formula	case	functional	remark	result
Au at the Σ5 (310)[001] symmetric tilt grain boundary in fcc Cu	substituting for Cu 2.1 Å from the boundary plane, one solute atom per 0.81 nm²	DFT (r2SCAN)	this method missed its lab check	dopant or impurity segregation energy, bulk Cu substitutional site as zero (negative if trapped) -0.19 eV
a shorted capacitor of polar (Pca21) Hf0.5Zr0.5O2 (001) between Si-ended MoSi2(001) electrodes	8 cation planes thick, ordered alloy, tetragonal MoSi2 strained to fit the film, abrupt single-domain model, polarization counted from cubic fluorite, polarized from bottom to top, with one O vacancy in the outermost layer at the top interface, one per 53 Å², neutral cell, planes counted from the interface that the polarization points away from	r²SCAN+rVV10	not checked against measurements	energy shift of the bands in cation layer 1 upon defect formation (E_F set to zero) -0.13 eV; energy shift of the bands in cation layer 2 upon defect formation (E_F set to zero) -0.26 eV; energy shift of the bands in cation layer 3 upon defect formation (E_F set to zero) -0.36 eV; energy shift of the bands in cation layer 4 upon defect formation (E_F set to zero) -0.47 eV; energy shift of the bands in cation layer 5 upon defect formation (E_F set to zero) -0.57 eV; energy shift of the bands in cation layer 6 upon defect formation (E_F set to zero) -0.66 eV
F substituting for one Si atom at a depth of 6.1 Å in Si-terminated CoSi₂(111)	-	r²SCAN+rVV10 on rescaled rev-vdW-DF2 geometries	the same calculation in rev-vdW-DF2 missed its lab check on pure metals; the thin clean slab is slightly more stable with its upper planes slid	F_Si defect formation energy with chemical potentials fixed by gas-phase HF minus ½ H₂ for F and the elemental solid for Si 3.12 eV
O–Re pair (neutral atoms, isolated)	head-on impact, CM-frame energies, lowest electronic state obtained	scalar-relativistic MP2	not checked against measurements; lacks spin-orbit coupling, which matters here	distance of closest approach r_0 at E = 1 eV 1.303 Å; distance of closest approach r_0 at E = 3 eV 1.270 Å; distance of closest approach r_0 at E = 10 eV 1.188 Å; distance of closest approach r_0 at E = 30 eV 1.056 Å; distance of closest approach r_0 at E = 100 eV 0.862 Å
zincblende Si₀.₅Ge₀.₅	nearest-neighbor V_Si–C_Si pair, an ordered alloy, charge -1, spin 1/2, about Cs symmetry, nucleus: C with 4 Ge at 2.07 to 2.09 Å, part of the defect, 4.51 Å from the atom with the most spin	r²SCAN on HSE06 geometries	the ground state is unsure; may be spin-contaminated; rough, as it's sensitive to the k-mesh; in a test radical the isotropic part was over 25% off the all-electron value	¹³C isotropic hyperfine parameter a_iso -21.8 MHz; b(¹³C) (where A∥ = a + 2b) -1.77 MHz
(111)-oriented TiN with O on every N site of the next growth layer and H attached to one of every three such O atoms	C atom (in C6H18HfN3; bonded to 3 H and N; one of 6 alike) of the adsorbed product of the step O-H* + Hf(NMe2)4 → O-Hf(NMe2)3* + HNMe2, coverage 1.08 × 10¹⁴ cm⁻²	r²SCAN on r²SCAN+rVV10 geometries	an idealized termination; the product may have lower forms; the hole is probably overscreened in this small cell	Bader atomic charge q(C) in the core-hole final state, hole charge counted -0.79 e; Bader electron gain ΔN of the adsorbate in response to core ionization (overestimates the transferred charge) 0.37
aqueous [Cu(SO3)(H2O)3]	square pyramidal, doublet, ligand bound by 2 O; ligand, in any protonation state: sulfite	B3LYP-D4/C-PCM with 12 explicit outer waters	-	Cu–O(ligand) distance (mean) 2.018 Å; ⟨r(Cu–OH2)⟩ 2.097 Å; number of H-bonds donated by the solute to the outer waters 6; number of H-bonds accepted by the solute from the outer waters 7
the reaction cyclo[CH2CH2CH2CH2CH2]* → cyclo[CH2CH2CH2CH2CH]* + H* on Rh(211)	-	RPBE//rev-vdW-DF2	not checked against measurements	energy change of the surface reaction, each species adsorbed on its own -0.09 eV
an isolated pair of neutral Hg atoms	lowest electronic state found, head-on collision, by centre-of-mass energy	scalar-relativistic ωB97M-V	not checked against measurements	distance of closest approach r_0 at E = 1000 eV 0.804 Å; distance of closest approach r_0 at E = 3000 eV 0.603 Å
decomposition of surface-bound CH₂CHC(O)CCHC to surface-bound CHCHC(O)CCHC and hydrogen adatom on Mo(110)	-	rev-vdW-DF2	this method missed its lab check	energy barrier for the surface reaction from the adsorbed initial state 0.52 eV
solid Zn(Et)2	molecular crystal, space group I41md, 2 formula units per primitive cell	rev-vdW-DF2	this method missed its lab check on differences between like compounds; melting and decomposition are ignored; this method overstates metal-organics' vapor pressures, on average over tenfold; this functional's sublimation energies depend on the pseudopotentials	log10 of the -75 °C saturation vapor pressure in Pa -1.0; log10 of the -25 °C saturation vapor pressure in Pa 2.3; log10 of the 25 °C saturation vapor pressure in Pa 4.5; temperature for a sublimation pressure of 1 Torr 245 K
bare RuAl (110) substrate	Si atom (in C4H12N2Si; bonded to 2 N, and to 2 Ru and Al of the surface) of reacted SiH2(NMe2)2 (split into C4H12N2Si (on Al and Ru) and 2 × H (on Ru)), coverage 1.00 × 10¹⁴ cm⁻²	PBEsol ΔSCF on r²SCAN+rVV10 geometries	its lab check passed, but had no case like this; other products may be lower	E_B(Si 2p3/2) (E_F = 0, calibrated to one experimental line) 100.06 eV